Computed values

Within PET-OMat-S (machine-learned potential), La2Zn6Sn3 (P-62m, hexagonal) is found to have a bulk modulus of 61 GPa.
the tetragonal MoO2 (100) surface (9.3 Å slab) was studied in GGA-PBE, where its mean distance to the nearest neighbour equals 1.961 Å, its distance between the film's outermost nuclei equals 9.013 Å and its shortest distance between two atoms equals 1.920 Å.
Within r²SCAN, W2Ta3 (Fmmm, orthorhombic) is found to have a density of states within about 0.4 eV of the Fermi level of 0.844 states/eV per atom.
Within PET-OMAD-S (machine-learned potential), the Bi_Ge defect in Si4GeC3 (Cmm2, orthorhombic) (at a (110) biaxial strain of -3% (ordered structure's axes), site fraction 1/4) is found to have a substitution energy of 3.60 eV.
the ordered Ge0.5Si0.5O2 (010) surface (P21/c, monoclinic) (4.4 Å slab) was studied in GGA-PBE, where its calculated band gap equals 3.08 eV.
The neutral V_Co defect in B20 CoGe (32 atoms/cell) was studied in LDA, where its calculated gap between filled and empty levels equals 0.000 eV.
GaAl5SbAs5 (Pm, monoclinic) was studied in GGA-PBE (remark: doubtful: it includes the strain energy of another functional's geometry), where its formation energy equals -0.41 eV/atom.
Within HSE06, WN2 (Fd-3m, cubic) is found to have a calculated widest gap near the Fermi level of 1.334 eV and a calculated gap between filled and empty levels of 1.334 eV.